First-principles data

Al2P2SnO8 (P-3, #147)
functional: BEEF-vdW
calculated band gap: 0.0 eV

RbAg2PS4 (I-42m, #121), in the KAg2PS4 lattice
functional: DFT-PBEsol
calculated band gap: 1.2 eV